Calculated properties

amorphous oxide of In and Ga in the atomic ratio 1:5, Ga atom (neighbours O at 1.83, 1.88, 1.97, 2.01 and 2.04 Å; H at 2.05 Å; nearest metal Ga at 2.98 Å; 2.03 Å from the defect) at an O vacancy holding one H (charge 0; as H on metal; the missing O was bonded to 3 Ga; nearest metals Ga at 1.8 Å, Ga at 2.0 Å, Ga at 2.7 Å, Ga at 3.1 Å and Ga at 3.4 Å)
functional: HSE06 on r2SCAN geometries
remark: not checked against measurements; a learned potential made the glass; this method's Ga and In couplings were 30 to 70% too small in two measured radicals; the isotropic part lacks core polarization; this form is never the stable one in HSE06
Ga-69 isotropic HFCC: 86.0 MHz
gallium-69 principal hyperfine value of least magnitude: 81.0 MHz
intermediate-magnitude principal value of the ⁶⁹Ga hyperfine tensor: 82.0 MHz
principal ⁶⁹Ga HFCC (largest in magnitude): 95.0 MHz

B3Rh7 (space group #186), structure optimized with r2SCAN
functional: PBEsol + Boltzmann transport with a constant mean free path
remark: not checked against measurements
transverse Lorentz-force magnetoresistance Δρ/ρ (mean over three axes, B × MFP = 100 T nm): 3.6 %
transverse Lorentz-force magnetoresistance Δρ/ρ (mean over three axes, B × MFP = 1000 T nm): 60 %
orbital LMR at B × MFP = 100 T nm (mean of three axes): 1.1 %
orbital LMR at B × MFP = 1000 T nm (mean of three axes): 13 %

crystalline InGaZnO4 (R3m) at a substitutional Lu doping level of 3.1×10²¹/cm³ (Ga-site fraction 25%), Ga and Zn on separate crystal planes, periodically arranged neutral dopants, cell fixed to the undoped r2SCAN one, spin-orbit interaction omitted
functional: r2SCAN meta-GGA
remark: not checked against measurements
valence-band shift ΔEv relative to the undoped crystal, aligned at the host cores: 0.010 eV
spectral weight retained by the valence band edge: 96 %
Lu character at the top of the valence band: 0.7 %
conduction-band shift ΔEc relative to the undoped crystal, aligned at the host cores: 0.182 eV
conduction-band-edge spectral weight after doping: 93 %
Lu contribution to the conduction band minimum: 2.7 %

4-layer-thick MoS2 film with an AbA–CaC–AcA–CaC stacking pattern, stacking sequence read from the bottom up, capital letters denote anions
functional: r2SCAN+rVV10
remark: not checked against measurements
valence band maximum at the Γ point with respect to the top-surface vacuum level: -5.545 eV
layer-projected weight of the valence band maximum (VBM) on layer 1 from the bottom: 15 %
layer-projected weight of the valence band maximum (VBM) on layer 2 from the bottom: 43 %
layer-projected weight of the valence band maximum (VBM) on layer 3 from the bottom: 34 %
layer-projected weight of the valence band maximum (VBM) on layer 4 from the bottom: 8 %
energy of the conduction band bottom at 0.53 of the Γ-to-K line with the top-side vacuum level set to zero: -4.394 eV